DFT results

NbGd3O7(102) surface in P-1, outermost layer O, subsurface O and O, from the bulk band edges; r²SCAN; electron affinity χ 3.24 eV
Nb2Li6O7(001) surface in P-1, outermost layer Li, subsurface O, from the bulk band edges; r²SCAN (remark: The ionisation energy lies outside the usual range, so it may be wrong); electron affinity χ 1.26 eV
ScYN2(10-14) surface in R-3m, outermost layer ScYN2, subsurface ScYN2, from the bulk band edges; HSE; electron affinity χ 2.87 eV
LuNb6Cl18 in R-3, (01-12) surface, ending in 2 Cl over Cl, from the bulk band edges; r2SCAN+rVV10; electron affinity χ 5.06 eV
NbNaO2F2(10-1) surface in P2_1/c, outermost layer a half layer of F, subsurface a half layer of F and O, from the bulk band edges; HSE; electron affinity χ 4.52 eV
MgSrB2O5(100) surface in P2_1/c, outermost layer O, subsurface O and MgB, from the bulk band edges; r²SCAN; electron affinity χ 0.97 eV
ZnCd2Hg2Te5(100) surface in I-4m2, outermost layer ZnCd2Hg2Te5, subsurface ZnCd2Hg2Te5, from the bulk band edges; r2SCAN+rVV10; electron affinity χ 4.76 eV
Sc4O4S3 in Amm2, (100) surface, ending in half a plane of ScOS over ScO, from the bulk band edges; r²SCAN; electron affinity χ 3.24 eV
MoY2O6(100) surface in P4_2/mnm, outermost layer O, subsurface 2 O, from the bulk band edges; HSE; electron affinity χ 5.00 eV
rock salt manganese(II) telluride(100) surface, outermost layer MnTe, subsurface MnTe, from the bulk band edges; r2SCAN+rVV10; electron affinity χ 3.77 eV
Pb3O(OH)2I2 in C2/m, (001) surface, ending in I over Pb, from the bulk band edges; HSE; electron affinity χ 3.09 eV
MgVO3 in Cmcm, (101) surface, ending in MgVO3 over MgVO3, from the bulk band edges; r²SCAN; electron affinity χ 2.61 eV
Ag4SiO4 in P42/n, (100) surface, ending in Ag (out of AgO) over O (out of AgO), Ag, O, Si, O, Ag, AgO, AgO and Ag, from the bulk band edges; HSE; electron affinity χ 4.01 eV
Ag3SbSe2S2 in C2, (001) surface, ending in half a plane of Ag over Se, from the bulk band edges; HSE; electron affinity χ 4.76 eV
B6P (boron subphosphide) in R-3m, (0001) surface, outermost layer 3 B, subsurface P, 3 B and 3 B, from the bulk band edges; r²SCAN; electron affinity χ 3.94 eV
NaAlO2 (sodium metaaluminate) in Pna2_1, (100) surface, outermost layer O, subsurface NaAl, from the bulk band edges; r²SCAN; electron affinity χ 1.75 eV
Bi2Ge2O7 in C2/m, (010) surface, ending in Bi over 2 O, from the bulk band edges; HSE; electron affinity χ 2.92 eV
SnGeTe2(10-11) surface in R-3m, outermost layer a half layer of Ge, subsurface Te, from the bulk band edges; HSE; electron affinity χ 3.87 eV
In2TiO5 in Pnma, (001) surface, ending in O over O and Ti, from the bulk band edges; HSE; electron affinity χ 4.83 eV
Li3As in P63/mmc, (10-10) surface, ending in half a plane of Li over Li2As, from the bulk band edges; r²SCAN; electron affinity χ 2.01 eV
AsPO5(001) surface in P2_12_12_1, outermost layer 2 O, subsurface As, from the bulk band edges; r²SCAN; electron affinity χ 6.98 eV
InCu2BSe4(102) surface in I-4, outermost layer Se, subsurface Cu2InBSe2, from the bulk band edges; HSE; electron affinity χ 3.99 eV
CuLuS2(20-21) surface in P3m1, outermost layer S, subsurface Cu, from the bulk band edges; HSE; electron affinity χ 3.72 eV
alpha-AlF3 in R-3c, (0001) surface, ending in half a plane of F over Al, from the bulk band edges; HSE; electron affinity χ 3.84 eV
AgCuIn2Te4 in I-4, (101) surface, ending in Cu over Te and Ag, from the bulk band edges; HSE; electron affinity χ 4.35 eV
MgBa3GeN4(011) surface in Pnna, outermost layer Ge, subsurface BaN, from the bulk band edges; HSE; electron affinity χ 1.26 eV
BaYF5 in C2/c, (010) surface, ending in 2 F over Ba, from the bulk band edges; r²SCAN; electron affinity χ -0.84 eV
MgCd4S5 in R3m, (01-120) surface, ending in MgCd4S5 over MgCd4S5, from the bulk band edges; r2SCAN+rVV10; electron affinity χ 4.46 eV
Cd3MgTe4(100) surface in Amm2, outermost layer MgCdTe2, subsurface Cd2Te2, from the bulk band edges; r2SCAN+rVV10; electron affinity χ 4.08 eV
Sr2NdSbO6 in P21/c, (001) surface, ending in O over 2 Sr, from the bulk band edges; r²SCAN (remark: 4f levels left out); electron affinity χ 0.04 eV
MoY6O12(0001) surface in R-3, outermost layer 3 O, subsurface 3 O and 3 Y, from the bulk band edges; r²SCAN; electron affinity χ 3.65 eV
tetragonal CaTiO3 in I4/mcm, (001) surface, ending in TiO2 over CaO, from the bulk band edges; HSE; electron affinity χ 3.39 eV